## amorphous InGaZnO4 of low density (5.53 g/cm³), In atom (bonded to 6 O at 2.11 to 2.32 Å) (the lower in coupling of 2 such), defect-free, quenched sample 5
LAK on r2SCAN geometries results
remark: such values missed their lab check, which had only other elements; a learned potential made the glass
quadrupole coupling C_Q of ¹¹⁵In: -217 MHz

## indium gallium oxide (amorphous, 2 In per 1 Ga), In atom (bonded to 6 O; to 7 O without the defect; 2.63 Å from the defect) at an O vacancy holding two H (charge +2; as one H on metal and a hydroxyl; the missing O was bonded to 4 In; nearest metals In at 2.1 Å, In at 2.2 Å, In at 2.3 Å, In at 2.6 Å and In at 3.6 Å)
LAK on r2SCAN geometries results
remark: such values missed their lab check, which had only other elements; a learned potential made the glass
quadrupole coupling C_Q of ¹¹⁵In: -240 MHz